{"formula": "polar o-ZrO2 with 12.5% of the cations replaced by Ti", "case": "stress-free, one quasi-random Zr28Ti4O64 cell, lowest unconstrained path found for polarization reversal in 32 formula units", "xc": "r²SCAN+rVV10", "volume per cation site (at the transition state) [Å³]": 33.77, "calculated band gap (at the transition state) [eV]": 3.67}